DFT results

Compound  Case  Functional  Remark  Result
3-layer stack of H-MoTe2 in AbA BcB AbA stacking  sites labeled bottom to top, uppercase for anions and lowercase for cations  rev-vdW-DF2  not checked against measurements  V_2 − V_1 (mean electrostatic potential at each layer's atoms, layers numbered from the bottom) -43.4 mV; V_3 − V_2 (mean electrostatic potential at each layer's atoms, layers numbered from the bottom) 43.4 mV
a stack of α-In2Se3 (fourfold side down), α-In2Se3 (fourfold side down) and α-In2Se3 (fourfold side up) (bottom to top) in AbBcA CbBaC AcBbA stacking  sites lettered from the bottom, anions in capitals  r²SCAN+rVV10  not checked against measurements; rough, as the gap is nearly or fully closed  V_2 − V_1 (mean electrostatic potential at each layer's atoms, layers numbered from the bottom) -1145.6 mV; charge transfer (CT) in electrons from lower layer 1 to upper layer 2 -4.63 ×10¹² cm⁻²; V_3 − V_2 (mean electrostatic potential at each layer's atoms, layers numbered from the bottom) 48.1 mV; charge transfer (CT) in electrons from lower layer 2 to upper layer 3 -1.18 ×10¹² cm⁻²
3-layer stack of BN in Ab Bc Cb stacking  sites labeled bottom to top, uppercase for anions and lowercase for cations  optB86b-vdW  not checked against measurements  V_2 − V_1 (mean electrostatic potential at each layer's atoms, layers numbered from the bottom) 159.6 mV; V_3 − V_2 (mean electrostatic potential at each layer's atoms, layers numbered from the bottom) -18.0 mV
3-layer stack of GaS in AbbA BccB CbbC stacking  sites labeled bottom to top, uppercase for anions and lowercase for cations  HSE06 on r²SCAN+rVV10 geometries  not checked against measurements  V_2 − V_1 (mean electrostatic potential at each layer's atoms, layers numbered from the bottom) 0.1 mV; V_3 − V_2 (mean electrostatic potential at each layer's atoms, layers numbered from the bottom) -6.9 mV
a 3-layer stack of MoSi2N4 in AbBcBbA BcCaCcB CaAbAaC stacking  sites lettered from the bottom, anions in capitals  r²SCAN+rVV10  not checked against measurements  V_2 − V_1 (mean electrostatic potential at each layer's atoms, layers numbered from the bottom) 132.4 mV; charge transfer (CT) in electrons from lower layer 1 to upper layer 2 -2.62 ×10¹² cm⁻²; V_3 − V_2 (mean electrostatic potential at each layer's atoms, layers numbered from the bottom) 125.2 mV; charge transfer (CT) in electrons from lower layer 2 to upper layer 3 -2.63 ×10¹² cm⁻²
5L-WS2 in the AbA-BcB-AbA-BcB-AbA configuration  sites labeled bottom to top, uppercase for anions and lowercase for cations  optB86b-vdW  not checked against measurements  V_2 − V_1 (mean electrostatic potential at each layer's atoms, layers numbered from the bottom) -48.8 mV; V_3 − V_2 (mean electrostatic potential at each layer's atoms, layers numbered from the bottom) 56.4 mV; V_4 − V_3 (mean electrostatic potential at each layer's atoms, layers numbered from the bottom) -56.4 mV; V_5 − V_4 (mean electrostatic potential at each layer's atoms, layers numbered from the bottom) 48.8 mV
5-layer stack of MoS2 in AbA BcB CaC BcB CbC stacking  sites labeled bottom to top, uppercase for anions and lowercase for cations  r²SCAN+rVV10  not checked against measurements  V_2 − V_1 (mean electrostatic potential at each layer's atoms, layers numbered from the bottom) -47.1 mV; charge transfer (CT) in electrons from lower layer 1 to upper layer 2 1.69 ×10¹² cm⁻²; V_3 − V_2 (mean electrostatic potential at each layer's atoms, layers numbered from the bottom) -55.1 mV; charge transfer (CT) in electrons from lower layer 2 to upper layer 3 1.79 ×10¹² cm⁻²; V_4 − V_3 (mean electrostatic potential at each layer's atoms, layers numbered from the bottom) 53.9 mV; charge transfer (CT) in electrons from lower layer 3 to upper layer 4 -1.78 ×10¹² cm⁻²
4-layer stack of GaSe in AbbA BccB AbbA BccB stacking  sites labeled bottom to top, uppercase for anions and lowercase for cations  LDA  not checked against measurements  V_2 − V_1 (mean electrostatic potential at each layer's atoms, layers numbered from the bottom) -23.0 mV; V_3 − V_2 (mean electrostatic potential at each layer's atoms, layers numbered from the bottom) 34.1 mV; V_4 − V_3 (mean electrostatic potential at each layer's atoms, layers numbered from the bottom) -43.1 mV
3-layer stack of WSi2N4 in AbBcBbA CaAbAaC AbBcBbA stacking  sites labeled bottom to top, uppercase for anions and lowercase for cations  LDA  not checked against measurements  V_2 − V_1 (mean electrostatic potential at each layer's atoms, layers numbered from the bottom) -132.0 mV; V_3 − V_2 (mean electrostatic potential at each layer's atoms, layers numbered from the bottom) 132.0 mV
stack of α-In2Se3-type Ga2Se3 (fourfold side up), α-In2Se3-type Ga2Se3 (fourfold side up) and α-In2Se3-type Ga2Se3 (fourfold side down) (bottom to top) in AcBbA BaCcB CaAbC stacking  sites labeled bottom to top, uppercase for anions and lowercase for cations  rev-vdW-DF2  not checked against measurements; rough, as the gap is nearly or fully closed  V_2 − V_1 (mean electrostatic potential at each layer's atoms, layers numbered from the bottom) 812.9 mV; V_3 − V_2 (mean electrostatic potential at each layer's atoms, layers numbered from the bottom) -131.2 mV
4-layer stack of InSe in AbbA BccB CbbC AccA stacking  sites labeled bottom to top, uppercase for anions and lowercase for cations  HSE06 on r²SCAN+rVV10 geometries  not checked against measurements  V_2 − V_1 (mean electrostatic potential at each layer's atoms, layers numbered from the bottom) 12.7 mV; V_3 − V_2 (mean electrostatic potential at each layer's atoms, layers numbered from the bottom) 0.0 mV; V_4 − V_3 (mean electrostatic potential at each layer's atoms, layers numbered from the bottom) -12.7 mV
5-layer WSe2 with AbA BaB AcA BaB AbA stacking  sites labeled bottom to top, uppercase for anions and lowercase for cations  r²SCAN+rVV10  not checked against measurements  V_2 − V_1 (mean electrostatic potential at each layer's atoms, layers numbered from the bottom) 6.8 mV; charge transfer (CT) in electrons from lower layer 1 to upper layer 2 -0.11 ×10¹² cm⁻²; V_3 − V_2 (mean electrostatic potential at each layer's atoms, layers numbered from the bottom) -46.4 mV; charge transfer (CT) in electrons from lower layer 2 to upper layer 3 1.46 ×10¹² cm⁻²; V_4 − V_3 (mean electrostatic potential at each layer's atoms, layers numbered from the bottom) 46.4 mV; charge transfer (CT) in electrons from lower layer 3 to upper layer 4 -1.46 ×10¹² cm⁻²
a 4-layer stack of MoSe2 in AbA CaC AcA CbC stacking  sites lettered from the bottom, anions in capitals  optB86b-vdW  not checked against measurements  V_2 − V_1 (mean electrostatic potential at each layer's atoms, layers numbered from the bottom) 58.5 mV; V_3 − V_2 (mean electrostatic potential at each layer's atoms, layers numbered from the bottom) 0.0 mV; V_4 − V_3 (mean electrostatic potential at each layer's atoms, layers numbered from the bottom) -58.5 mV